Calculations on the band of the In-O stretch of OH bonded to Hf and In (mixed with the skeletal bend at Hf bonded to three Cl and two O; skeletal bend at OH bonded to three In; one mode per cell) at the reacting site after the step O-H* + HfCl4 → O-HfCl3* + HCl on hydroxylated cubic bixbyite In2O3(111) at a bridging OH coverage of 3.4 per nm² (1.8 nm² per periodic cell) with rev-vdW-DF2 (remark: such values missed their lab check in r2SCAN+rVV10; noisy force constants; the product may have lower forms; less sure, as it couples to atoms that were held) yield a harmonic frequency of 376 cm^-1.
With HSE06 on r²SCAN geometries, we obtain for an In atom (neighbours O at 2.06, 2.07, 2.08, 2.17 and 2.23 Å; nearest metal Ga at 3.05 Å; 2.83 Å from the defect) at an O vacancy holding two H (charge +1; as two H on metals; the missing O was bonded to 1 In and 3 Zn; nearest metals Zn at 1.8 Å, Zn at 2.1 Å, In at 2.1 Å, Zn at 2.6 Å and Zn at 3.5 Å) in a-In–Ga–Zn–O with cation ratio In:Ga:Zn = 1:1:2 (remark: a learned potential made the glass; this form is never the stable one in HSE06) a s contribution to the local spin moment in the PAW sphere of -0.001 electrons, a p-orbital spin population in the atom's PAW sphere of -0.001 electrons and a d-orbital spin population in the atom's PAW sphere of 0.000 electrons.
With B2GP-PLYP-D3(BJ)//ωB97X-D3(BJ), we obtain for the gas-phase dissociation Ti(NHMe)(OMe)3 → Ti(OMe)3 + NHMe (remark: not checked against measurements) a D_0 of 3.29 eV.
With r²SCAN, we obtain for the Ti interstitial (Ti(i)) in anosovite-type Ta3N5 a net atomic charge of Ti from Bader analysis, defect charge state +4 of 2.06 e, a net atomic charge of Ti from Bader analysis, defect charge state +3 of 1.85 e, a net atomic charge of Ti from Bader analysis, defect charge state +2 of 1.70 e, a net atomic charge of Ti from Bader analysis, defect charge state +1 of 1.62 e and a net atomic charge of Ti from Bader analysis, defect charge state 0 of 1.58 e.
Calculations on the reaction Zr* + 4 F* + 3 Hhfac(g) → ZrF(hfac)3(g) + 3 HF(g) at the added Zr atom (originally bonded to 6 F) on β-ZrF4(100) with one added ZrF4 unit (1.54 nm² slab cell) with r²SCAN+rVV10 (remark: this method missed its lab check on which materials etch) yield an overall reaction energy per removed atom of 1.52 eV.
With RPBE + transition-state theory with r²SCAN vibrations, we obtain for AlRu (#221) (0.2 atomic percent excess ruthenium) (remark: the same calculation in r2SCAN missed its lab check on diffusion in compounds; uses lower magnetic states in which it wasn't relaxed; a lower path may exist) an Arrhenius activation energy of the mass-transport diffusion coefficient of complete formula units (not a tracer coefficient) at 300 °C of 3.84 eV, a log10 of the mass-transport (not tracer) diffusion coefficient of whole formula units in cm²/s at 100 °C of -56.3, a log10 of the mass-transport (not tracer) diffusion coefficient of whole formula units in cm²/s at 300 °C of -38.3 and a log10 of the mass-transport (not tracer) diffusion coefficient of whole formula units in cm²/s at 400 °C of -33.2.
Calculations on the reaction Si-O + H2O → Si-OH + H-O of one molecule with one Si-O bond in amorphous phase of Al2SiO5 (single reaction site chosen for low E_product, 1.61 Å bond, first shell of attacked Si: 4 O, of leaving O: 1 Si and 1 Al, θ(Si–O–Al) = 113°) with transition-state theory on r²SCAN+rVV10 (remark: not checked against measurements; a learned potential made the glass; other bonds change too; may be several orders of magnitude too high; the search is unsure in glasses with a metal; the highest of 2 saddles; a higher saddle may lie on the way; no tunnelling or back reaction) yield a log₁₀ k_eff (effective rate per bond in s⁻¹, equilibrium with 1 bar gas, 25 °C) of -18.9.
Calculations on the aqueous SiH(SiH3)2–F + H3O⁺ acid hydrolysis reaction (Si–F cleavage, cluster model of Si following a halogen etch) (3 added explicit waters, c(etchant) = 1 mol/L, along the associative path) with ωB97M-V/SMD//B3LYP-D4 (remark: this method missed its lab check; probably too high, as the hydronium must stay beside the bond) yield a ΔE‡_elec(gas) contribution to ΔG‡ (25 °C) of 26.1 kJ mol⁻¹, a continuum solvation correction ΔΔG_solv to the free-energy barrier at 25 °C of -1.7 kJ mol⁻¹, a zero-point correction to the Gibbs free energy barrier at 25 °C of 5.0 kJ mol⁻¹, a thermal enthalpy term in the activation free energy at 25 °C of -4.7 kJ mol⁻¹ and an entropic contribution (−TΔS‡) to the Gibbs free energy of activation at 25 °C of 62.4 kJ mol⁻¹.
Calculations on the reaction Si-O + HF → Si-F + H-O of one molecule with one Si-O bond in compacted SiO2 glass (reactant geometry with the molecule by one typical bond, r(Si–O) = 1.63 Å, θ(Si–O–Si) = 131°, CN(attacked Si) = 4 O, CN(leaving O) = 2 Si) with r²SCAN+rVV10 (remark: the glass is a bond-switching model) yield an internuclear distance r between the attacked silicon and the leaving oxygen of 1.63 angstrom, a r(Si_attacked–F_molecule) of 5.15 angstrom, a d(F_molecule–H_transferred) of 0.95 angstrom and a d(O_leaving–H_transferred) of 6.09 angstrom.
Calculations on Al(CH3)3 adsorbed on the Al/Co termination of CoAl(110) with RPBE//rev-vdW-DF2 (remark: the same calculation in rev-vdW-DF2 missed its lab check; some starts fell apart, so it may be short-lived) yield a binding energy to the surface (negative if bound) of -0.18 eV and a formation energy with Al(s), CH4(g) and H2(g) as reference states of 1.93 eV.
Calculations on the gas-phase oxidative addition Ir(acac)(cod) + H2O → IrH(acac)(cod)(OH) (acac: acetylacetonate, cod: 1,5-cyclooctadiene) with ωB97X-D3(BJ) yield an O···H separation in the product after cleavage of this bond of 2.44 angstrom, a Mayer's bond order for the ruptured oxygen-hydrogen bond in the reaction product of 0.00, a d(Ir–O) of the new bond in the product of 2.00 angstrom, a BO_Mayer(Ir–O) of the new bond in the product of 0.90, a d(Ir–H) of the new bond in the product of 1.55 angstrom and a BO_Mayer(Ir–H) of the new bond in the product of 0.87.
Calculations on gaseous GeCl3(NEtMe) (name: trichloro(ethylmethylamino)germane) with ωB97X-D3(BJ) yield a ZPE of 3.165 eV.
Calculations on thermal ALD of Ru on Ru(0001) using RuOF4 and HCOOH (doses: 10 Pa for 2 s then 100 Pa for 10 s, with 5 s purges) with a mean-field microkinetic model on rev-vdW-DF2 (worse than guessing on published processes) (remark: this model missed its lab check; the precursor may go on decomposing, so the real window may end far lower; the film may be impure; by-products leave only because the model's crowding weakens their binding) yield a minimum temperature of the ALD window, scanned from 50 to 400 °C of 350 °C and an upper bound of the ALD temperature window, 50–400 °C scan of 400 °C.
With r²SCAN+rVV10, we obtain for wurtzite ZnO with Mg on 25% of the cation sites, with the dopants confined to every second basal plane (stress-free, Zn36Mg12O48 cell) (remark: not checked against measurements) a thickness-mode electromechanical coupling coefficient kt² of 11.6 %.
With r²SCAN, we obtain for the H-O pair (H(i)–O(i)) in monoclinic HfO2 (#14) (charge -1, C1 symmetry, local vibrational mode: the 3rd highest of 3, a bend or wag of H across its bond to O) (remark: may lie within the host's longitudinal optical band) a harmonic ¹⁶O → ¹⁸O isotope shift for the defect O atom of -4.9 cm^-1.
Calculations on TiO2 in the rutile structure ((100) film clamped to the lattice of SnO2, space group Pnn2) with HSE06 on r²SCAN+rVV10 geometries (remark: not checked against measurements) yield a calculated E_gap of 3.71 eV.
With ωB97M-V/SMD//B3LYP-D4, we obtain for the first transition state in the aqueous cleavage of the Zn-O bond of Zn(OH)(H2O)2-OZn(OH)(H2O)2 (a cluster model of an oxide of In, Ga, Zn or Sn, such as IGZO or ITO) by H3PO4 (3 further explicit waters, etchant at 1 mol/L, a path on which the metal first binds the new group; at this point: Zn-O forms) a Wiberg bond index of the Zn–O bond to the leaving group of 0.21, an IAO charge on the central Zn atom of 1.56 e and an IAO partial charge of the leaving oxygen atom of -1.18 e.
Calculations on one P atom filling a monovacancy 4.0 Å beneath the Rh(110) surface with RPBE on rescaled rev-vdW-DF2 geometries (remark: the same calculation in rev-vdW-DF2 missed its lab check on pure metals) yield a substitution energy of P for Rh (P referenced to gas-phase PH3 minus 3/2 H2, Rh to solid Rh) of -0.14 eV and a seg. energy (ref. like site at depth 5.2 Å, negative favors this site) of -0.02 eV.
Calculations on a surface Si atom (bonded to 3 Si, and to Si of the adsorbate; 0.3 Å below the adsorbate-free surface's top heavy atom) beside reacted SiMeCl3 (split into CH3Cl2Si (on Si) and Cl (on Si)) on clean Si(100)-p(2×2) surface with asymmetric dimers (adsorption density 0.85 nm⁻²) with r²SCAN+rVV10 (remark: other products may be lower) yield a smallest bond length d(Si–Si) of 2.35 angstrom, a largest bonded Si–Si distance of 2.41 angstrom and a d(Si–Si) to the adsorbate of 2.33 angstrom.
With harmonic transition-state theory on rev-vdW-DF2, we obtain for the bond scission of adsorbed Al(CH3)F2 that gives AlF2* and CH3* on the Al-terminated (110) surface of Al3Ti (remark: this method missed its lab check on barriers) a log10(kf/s⁻¹) at 200 °C of 7.1, a log10(kf/s⁻¹) at 300 °C of 8.1, a log10(kf/s⁻¹) at 400 °C of 8.7, a log10(k_rev/s⁻¹) at 300 °C, per site at unit coverages of 12.3 and a log10 of the probability of reaction per surface impingement from the gas at 300 °C of 0.0.
With HISS, we obtain for a Si dangling bond (backed by two C and one N) with added H near the interface of nitrided SiO2 on 4H-SiC(11-20) (interface 1, 0.7 Å inside the 4H-SiC) (remark: one site in one model; a lower structure may be missing; the same calculation in HSE06 missed its lab check) a passivation energy (negative if exothermic) relative to molecular H2, for EF at the 4H-SiC mid-gap of -1.76 eV.
With PBEsol, we obtain for rutile TiO2 with 1 Ti replaced by Sn in a supercell of 8 formula units (coherent (001) film in the P1 phase at +2% biaxial strain, ideal rutile axes chosen so that a ≤ b) (remark: not checked against measurements) a length of lattice vector a of 4.715 angstrom, a cell parameter along the b axis of 4.715 angstrom, a c of 2.942 angstrom, a cell volume per formula unit of 32.71 Å3 and a largest cell-angle deviation Δθ_max from 90° of 0.3 °.
With r²SCAN+rVV10//rev-vdW-DF2, we obtain for the surface reaction CH3NC(CH2)NCH3(ad) → CH3NCNCH3(ad) + CH2(ad) on Si-terminated CoSi2(111) after deposition of 16.1 Si atoms/nm² (slab cell with a surface area of 1.12 nm²) (remark: not checked against measurements) a ΔrE for separately adsorbed species of 1.18 eV.
Calculations on the reaction O-H* + Ru(cymene)(chd) → O-Ru(chd)(cymene·H)* (Ru(cymene)(chd) = (1,3-cyclohexadiene)(p-cymene)ruthenium) on a-Al2O3 (7.2 OH/nm²) (in-plane cell area 1.11 nm²) with optB88-vdW//r²SCAN+rVV10 (remark: not checked against measurements; one patch of a glass that a learned potential made; the slab has a lower form) yield a reaction energy before product desorption, relative to the separated reactants of -0.41 eV.